a free-standing (-111) film of 6 cation layers cut from monoclinic (P21/c) ZrO2, bare, doped with 1 Sn for Zr per 44 Å² cell, dopants in the middle layers by one-shot HSE06 on r2SCAN+rVV10 orbitals and geometries (remark: not checked against measurements) => solution energy (taking up rutile SnO2 and giving off monoclinic ZrO2) 0.620 eV per Sn